Calculated properties

We ran PBEsol ΔSCF on r²SCAN+rVV10 geometries on a C atom (in C6H16MoN3; bonded to N and 3 C) of the adsorbed product of the step O-Mo(NtBu)2(NMe2)* → O-Mo(NtBu)(NMe2)(NH)* + Me2C=CH2 (earlier: Mo(NtBu)2(NMe2)2 binds at O-H and loses NMe2 as HNMe2) on α-cristobalite SiO₂(101) surface with 4.9 single silanol groups per nm² (at a coverage of 0.61/nm²) (remark: its lab check passed, but had no case like this; the product may have lower forms) and found that its carbon 1s ionisation energy referred to the adsorbate-free surface's vacuum level after calibration against a single measured line is 291.69 eV.